Simulation summary

| formula | case | functional | remark | weakest principal silicon-29 hyperfine coupling [MHz] | intermediate-magnitude principal value of the ²⁹Si hyperfine tensor [MHz] | largest-magnitude principal value of the ²⁹Si hyperfine tensor [MHz] |
|---|---|---|---|---|---|---|
| zinc-blende carborundum | N–vacancy complex (NC–VSi), 3C polytype, charge -1, spin 1, about C3v symmetry, nucleus: Si with 4 C at 1.82 to 1.91 Å, 1.82 Å from the atom with the most spin, mean of 3 alike | HSE06 | the isotropic part lacks core polarization | 12.8 | 12.9 | 13.2 |